| compound | space group | method | modulus of rigidity [GPa] | elastic modulus (E) [GPa] | transverse contraction ratio | D_calc [g/cm3] | incompressibility K [GPa] | universal anisotropic index |
|---|---|---|---|---|---|---|---|---|
| rhombohedral Ti3V2SbP6O24 | R3 | r²SCAN+U | 61.9 | 156 | 0.26 | 3.48 | 105 | 0.23 |